Calculated properties

According to DFT-PBEsol, a neutral Se monovacancy (site 1 of 2) in Cu2FeSiSe4 [Fmm2, No. 42] (32-site supercell) has a total magnetization of the cell of 0.000 μ_B and a maximum local spin moment of 3.103 μ_B.

At the DFT (LDA) level, a neutral C interstitial defect in BaPd2Bi3 [R-3m, No. 166] (24-site supercell) shows an average DOS within approximately ±0.4 eV of the Fermi level of 0.484 states/eV per atom.

At the DFT-HSE06 level, a (100)-oriented orthorhombic inverse perovskite Sr3SiO surface (7.1 Å thin film) shows an ionization potential of 2.09 eV.

At the r²SCAN+D3(BJ)-ATM level, a Ge substitutional on P in Zn2PN3 [Cmc21, No. 36] (1 out of 6) (remark: doubtful: the moment doesn't fit the electron count, so bands are partly filled on this k-mesh) shows a total magnetization of the cell of 0.523 μ_B and a maximum local spin moment of 0.063 μ_B.

At the DFT-r2SCAN level, Au2Ag2GaSn7 [Cm] (close pair) shows an average DOS within approximately ±0.4 eV of the Fermi level of 0.383 states/eV per atom.

At the DFT-HSE06 level, a Hf substitutional on Rh in Ti2Rh [I4/mmm, No. 139] (1 out of 9) shows an average DOS within approximately ±0.4 eV of the Fermi level of 0.564 states/eV per atom.

According to DFT-PBEsol, Tl2MnCl2Br4 [I4/mmm, No. 139] has a maximum local spin moment of 2.789 μ_B.

According to DFT-r2SCAN, SiGeC3 [Cm, No. 8] has a harmonic mean of the directional hole effective masses of 0.377 m₀ and an E_mix (ref. Si2C3 and Ge2C3, both Cm) of -1.120 meV atom⁻¹.

At the PBEsol+DMFT level, Fe4CoAl [P4/mmm, No. 123] shows a long-time d-shell moment in the paramagnet (maximum over sites) of 2.315 μ_B and a largest instantaneous d-shell magnetic moment of 2.629 μ_B.

At the DFT-HSE06 level, an Au substitutional on Ag (site 2 of 3) in Pd3Ag5 [Cmmm, No. 65] (1 out of 20) shows a substitutional energy of -0.13 eV.

According to r²SCAN+SOC, Ge substituting for P in InGa3P2As2 [P-4m2] (1 in 8) has a substitutional energy of 1.51 eV.

At the SG4 level, a (110)-oriented Sc3Rh surface [Pnma, No. 62] (7.8 Å thin film) shows an average DOS within approximately ±0.2 eV of the Fermi level of 1.460 states/eV per atom.